Simulation summary

According to DFT (PBEsol), CSi$_3$ in P3m1, no. 156 (at 4.5 GPa) has a volume per atom of 13.9 A^3/atom.
According to DFT (LDA), Co$_5$Ni$_4$Pt in P3m1, no. 156 has a calculated bandgap of 0.00 eV.